Simulation summary

Task: estimate the r²SCAN result for LaRh2IrB (No. 123).
Answer: calculated band gap 0.0 eV

Q: What does HSE06 give for Tl4WF7 (C2/m)?
A: The calculated band gap is 1.8 eV.

Task: estimate the HSE06 result for K3Na2CuF9 (No. 11).
Answer: calculated band gap 0.0 eV

Q: What does HSE06 give for SrMg2F6 (No. 162)?
A: The calculated band gap is 9.4 eV.

Q: What does HSE06 give for SrEuH2Cl2 (No. 99)?
A: The calculated band gap is 2.7 eV.

Q: What does HSE06 give for Ba2GeIr3O12 (No. 166)?
A: The calculated band gap is 0.0 eV.

Task: estimate the HSE06 result for CaNiGe (No. 129).
Answer: calculated band gap 0.0 eV

Task: estimate the HSE06 result for ordered Hf0.5Ti0.5O2 (No. 18).
Answer: calculated band gap 4.3 eV
In the lab, Hf0.5Ti0.5O2 (orthorhombic, Pbcn) shows an optical gap of 3.42 eV (film, annealed, indirect allowed transition, XPS Hf:Ti 0.38:0.62, optical absorption).

Q: What does HSE06 give for CuZn2IrO6 (P21/c)?
A: The calculated band gap is 1.2 eV.

Task: estimate the HSE06 result for BiAtCl2 (No. 12).
Answer: calculated band gap 2.9 eV

Task: estimate the HSE06 result for Ca2MnO3(PO4) (No. 8).
Answer: calculated band gap 3.4 eV

Q: What does r2SCAN+U give for CaNpO2(SeO3)2 (P-1)?
A: The calculated band gap is 1.8 eV.